Calculated properties

Calculations on hexagonal Al₃Pt₂IrZr₃ [P-62m] with DFT-r2SCAN yield an average atomic basin volume of zirconium from Bader analysis of 13.9 Å3, an average atomic basin volume of iridium from Bader analysis of 34.3 Å3, an average atomic basin volume of platinum from Bader analysis of 30.2 Å3 and an average atomic basin volume of aluminum from Bader analysis of 7.4 Å3.
With DFT-r2SCAN, we obtain for tetragonal Co₅Ta₄Sb₅ [I-4] a Ta 5d orbital occupancy per atom of 4.1, a normalized first moment of the occupied Ta 5d projected density of states about the VBM of -2.32 eV, a Co 3d orbital occupancy per atom of 8.0, a normalized first moment of the occupied Co 3d projected density of states about the VBM of -1.57 eV, a Sb 5s orbital occupancy per atom of 1.5 and a normalized first moment of the occupied Sb 5s projected density of states about the VBM of -9.92 eV.
Calculations on monoclinic C₂₀H₁₅BrO₃S [P2₁] with r2SCAN+rVV10 yield a S-site Vzz of 18.1 ×10²¹ V/m², a S-site field-gradient asymmetry parameter of 0.88, a magnitude of CQ(S) of 30.3 MHz, a highest ν_NQR(S) of 17.0 MHz, a Br-site Vzz of 76.6 ×10²¹ V/m² and a Br-site field-gradient asymmetry parameter of 0.12.
With r2SCAN+rVV10, we obtain for orthorhombic La₄AsP₂S [Imma] a La–P nearest-neighbor distance of 2.99 angstrom, a La–S nearest-neighbor distance of 3.03 angstrom and a La–As nearest-neighbor distance of 3.04 angstrom.